Compound; Space group; Case; Method; Remark; Result
InGaZnO₄ (amorphous, bare surface); -; "O atom (bonded to C and Si; O-C 1.42 Å, O-Si 1.64 Å) of intact adsorbed Si(OEt)4, adsorbed at a surface density of 0.86 × 10¹⁴ per cm²"; r2SCAN on r2SCAN+rVV10 geometries; "one small patch, and a learned potential made the glass; at best metastable, as a reacted form is lower"; "Q_Bader of O (ground state) -1.38 e; Bader charge on core-ionised O, counting the hole's positive charge -0.78 e; increase in the adsorbate's Bader electron population with the core hole (an overestimate of the charge transfer) 0.15"
α-quartz SiO2; P3221; C on O's site, charge -1, spin 1/2, about C1 symmetry, nucleus: Si with 3 O at 1.64 to 1.65 Å and 1 C at 1.74 Å, 1.74 Å from the atom with the most spin; r2SCAN on HSE06 geometries; the isotropic part lacks core polarization; "²⁹Si Fermi contact term 50.1 MHz; anisotropic ²⁹Si hyperfine constant b (A∥ = a + 2b) -3.71 MHz"